Simulation summary

[r²SCAN] Ti8Fe3Ni (P422): incompressibility = 150 GPa
[GGA-PBEsol] CsKPb2O3 (C2) (remark: without LO-TO splitting): maximum zone-center phonon frequency (no LO-TO splitting) = 572 cm⁻¹